Calculated properties

B1 Co6 Zr2(110) surface in Fm-3m, terminated by 2 Co, with Zr2Co2B beneath by r²SCAN → μ_loc (topmost Co atoms) 1.80 μ_B
Ti3 W1(110) surface in Fm-3m, Ti3 W1-terminated, with Ti3 W1 beneath by r²SCAN → μ_loc (topmost Ti atoms) 1.02 μ_B, μ_loc (topmost W atoms) 0.41 μ_B
C2 Cr3 Mo2(001) surface in C2/m, terminated by a half layer of Cr, with Mo beneath by r²SCAN → μ_loc (topmost Cr atoms) 2.89 μ_B
Gd2 Ge1 O5(210) surface in Pnma, terminated by 3 O, with 2 O beneath by r²SCAN → μ_loc (topmost Gd atoms) 6.84 μ_B